[r2SCAN+rVV10] Ru₄K₃P₅ in C2/m: mass per unit volume = 4.39 g cm⁻³, cohesive energy Ec = 4.59 eV/atom, density of states at the Fermi energy = 0.274 per eV per atom
[r2SCAN+U+rVV10] MoCl2 in P-1: mass per unit volume = 3.61 g cm⁻³, E_compound − E_competing phases = 170 meV/atom [experimental value: MoCl2 (Cmce): density = 3.71 g/cm³ (298 K)]
[DFT (PBE)] CuYBaSe₃ in Cmcm: mass per unit volume = 5.57 g cm⁻³, E_compound − E_competing phases = -57 meV/atom, cohesive energy Ec = 4.52 eV/atom
[r2SCAN+rVV10] FeMnCsSe₃ in Ama2: mass per unit volume = 4.70 g cm⁻³, cohesive energy Ec = 3.79 eV/atom